monoclinic SiBiP (Cc, #9)
functional: r2SCAN+rVV10
interband ε_2 at 3 eV: 14
interband ε_2 at 5 eV: 14